Simulation summary

[PBEsol] BaLaBiI8 [#5]: hole effective mass (harmonic mean over directions) = 0.808 m₀
[PBEsol] Hf2ZrSnO8 [#25] (remark: doubtful): hole effective mass (harmonic mean over directions) = 1.691 m₀
[LDA] CsSnClI2 [Pmmm]: hole effective mass (harmonic mean over directions) = 0.384 m₀
[r2SCAN+D3(BJ)] tellurium diiodide (TeI2) [#136], lattice parameters set to SeI2 values: hole effective mass (harmonic mean over directions) = 0.366 m₀
[PBE] ScSi2VO8 [#119]: hole effective mass (harmonic mean over directions) = 2.283 m₀
[GLLB-SC] boric oxide (B2O3) [#167] (remark: doubtful): hole effective mass (harmonic mean over directions) = 1.942 m₀
[optB88-vdW] MoSSe [#187], -1.5% uniaxial deformation along [11-20]: hole effective mass (harmonic mean over directions) = 0.821 m₀
[r2SCAN] potassium hexafluoropalladate(IV) (K2PdF6) [#225] (remark: doubtful): hole effective mass (harmonic mean over directions) = 4.945 m₀
[LDA] Ca2H3PO6 [P-62m], +3.6% uniaxial strain along [0001], other dimensions held (remark: doubtful): hole effective mass (harmonic mean over directions) = 1.369 m₀
[LDA] GaAl2As3 [Imm2], at 1.5 GPa: hole effective mass (harmonic mean over directions) = 0.196 m₀
[r2SCAN+D3(BJ)] niobium(V) oxychloride (NbOCl3) [#113], +2.4% uniaxial deformation along [100] (remark: doubtful): hole effective mass (harmonic mean over directions) = 3.192 m₀
[PBE] BaCdSn2O6 [#146] (remark: doubtful): hole effective mass (harmonic mean over directions) = 2.385 m₀
[r2SCAN] ZnInGaTe4 [#5], (001)-plane biaxial strain: +3%: hole effective mass (harmonic mean over directions) = 0.252 m₀, energy difference ΔE with respect to the unstrained lattice = 11.84 meV/atom, avg. in-plane stress (+ = tension) = 1.918 GPa
[PBEsol] CsReSe4 [#141]: hole effective mass (harmonic mean over directions) = 0.711 m₀
[PBE] Sr2TiZrO6 [#123] (remark: doubtful): hole effective mass (harmonic mean over directions) = 1.296 m₀
[PBE+D3(BJ)] 2H-WSSe, +2% (0001) biaxial strain, out-of-plane dimension fixed: hole effective mass (harmonic mean over directions) = 0.660 m₀, energy difference ΔE with respect to the unstrained lattice = 12.03 meV/atom, avg. in-plane stress (+ = tension) = 4.986 GPa
[PBEsol] titania (TiO2) [#180] (remark: doubtful): hole effective mass (harmonic mean over directions) = 1.655 m₀; vs measured: TiO2 (anatase, I41/amd): hole mass 0.8 m_e
[PBEsol] AuScO2 [#194], (0001)-plane biaxial strain: +3%: hole effective mass (harmonic mean over directions) = 0.702 m₀, energy difference ΔE with respect to the unstrained lattice = 14.80 meV/atom, avg. in-plane stress (+ = tension) = 5.747 GPa
[PBEsol] Os4GeSi3 [#146]: hole effective mass (harmonic mean over directions) = 1.156 m₀
[PBEsol] Sr2HfTiO6 [#124] (remark: doubtful): hole effective mass (harmonic mean over directions) = 1.872 m₀
[rev-vdW-DF2] PbCdSSe [#160]: hole effective mass (harmonic mean over directions) = 0.500 m₀
[PBE] Ge4S3Se5 [#5], (001)-plane biaxial strain: +2%: hole effective mass (harmonic mean over directions) = 1.739 m₀, energy difference ΔE with respect to the unstrained lattice = 2.797 meV/atom, avg. in-plane stress (+ = tension) = 0.779 GPa
[r2SCAN] CaZn3O4 [#38]: hole effective mass (harmonic mean over directions) = 0.824 m₀
[GFN1-xTB (tight binding)] SnSi6C7 [#160]: hole effective mass (harmonic mean over directions) = 1.690 m₀